Simulation summary

crystal & symmetry & case & theory & result & observed \\
\hline
Co2ZrSi2 & I4/mmm, tetragonal & - & DFT-PBE & density of states within about 0.2 eV of the Fermi energy 0.524 states/eV per atom & - \\
wurtzite magnesium telluride & - & at 3 GPa & GW (G0W0 from PBE) & calculated lowest direct band-gap energy E_dir 4.085 eV & MgTe (β, wurtzite, P63mc) at ambient pressure: band gap = 3.49 eV (direct) \\